First-principles data

Within r2SCAN with HSE06's shift, Hf18.3Al11.6Si5.3O64.7 glass (remark: a learned potential made the glass) is found to have a calculated Tauc bandgap Eg of 5.747 eV and an index of refraction at 633 nm of 1.896.

Within r2SCAN with HSE06's shift, Si23.9Mg10.8B2.6O62.6 glass (remark: a learned potential made the glass) is found to have a calculated Tauc bandgap Eg of 6.393 eV and an index of refraction at 633 nm of 1.547.

Within r2SCAN with HSE06's shift, amorphous Si64Al21B15 oxynitride with 47% N (remark: a learned potential made the glass) is found to have a calculated Tauc bandgap Eg of 5.092 eV and an index of refraction at 633 nm of 1.744.

Within r2SCAN with HSE06's shift, Ta20.8Nb6.1La2.3O70.8 glass (remark: a learned potential made the glass) is found to have a calculated Tauc bandgap Eg of 4.500 eV and an index of refraction at 633 nm of 2.131.

Within r2SCAN with HSE06's shift, amorphous B52Si22Al16Zn10 oxide (remark: a learned potential made the glass) is found to have a calculated Tauc bandgap Eg of 6.044 eV and an index of refraction at 633 nm of 1.527.

silicon-tellurium-selenium glass (29 at.% Si, 31 at.% Te and 40 at.% Se) was studied in r2SCAN with HSE06's shift (remark: a learned potential made the glass; this method failed a lab check: Tauc gap, between like materials), where its calculated Tauc bandgap Eg equals 1.647 eV.

arsenic-antimony-phosphorus-selenium glass (13 at.% As, 22 at.% Sb, 10 at.% P and 55 at.% Se) was studied in r2SCAN with HSE06's shift (remark: a learned potential made the glass; this method failed a lab check: Tauc gap, between like materials), where its calculated Tauc bandgap Eg equals 1.352 eV.

Within r2SCAN with HSE06's shift, germanium-selenium glass (13 at.% Ge and 87 at.% Se) (remark: a learned potential made the glass; this method failed a lab check: Tauc gap, between like materials) is found to have a calculated Tauc bandgap Eg of 1.704 eV.

Hf20.8La9.7Al5.4O64.2 glass was studied in r2SCAN with HSE06's shift (remark: a learned potential made the glass), where its calculated Tauc bandgap Eg equals 5.595 eV and its index of refraction at 633 nm equals 2.020.

Within r2SCAN with HSE06's shift, amorphous Al59Ba19Sr15Ca7 oxynitride with 29% N (remark: a learned potential made the glass) is found to have a calculated Tauc bandgap Eg of 3.781 eV and an index of refraction at 633 nm of 1.884.

Si21.7Ca10.7Al7.1O52N8.5 glass was studied in r2SCAN with HSE06's shift (remark: a learned potential made the glass), where its calculated Tauc bandgap Eg equals 5.535 eV and its index of refraction at 633 nm equals 1.671.

La10.4Zr9.4Ta8.7Al6.2O65.3 glass was studied in r2SCAN with HSE06's shift (remark: a learned potential made the glass), where its calculated Tauc bandgap Eg equals 5.163 eV and its index of refraction at 633 nm equals 2.034.

amorphous Si89Ca11 oxynitride with 27% N was studied in r2SCAN with HSE06's shift (remark: a learned potential made the glass), where its calculated Tauc bandgap Eg equals 5.623 eV and its index of refraction at 633 nm equals 1.644.

Nb17.4Ti11.8Zn1.9O68.9 glass was studied in r2SCAN with HSE06's shift (remark: a learned potential made the glass), where its calculated Tauc bandgap Eg equals 4.089 eV and its index of refraction at 633 nm equals 2.257.

Al17.2Hf7.1La6.7Zr6.3O62.7 glass was studied in r2SCAN with HSE06's shift (remark: a learned potential made the glass), where its calculated Tauc bandgap Eg equals 5.622 eV and its index of refraction at 633 nm equals 1.933.

Within r2SCAN with HSE06's shift, amorphous Ta59Ga29Hf12 oxide (remark: a learned potential made the glass) is found to have a calculated Tauc bandgap Eg of 4.790 eV and an index of refraction at 633 nm of 2.016.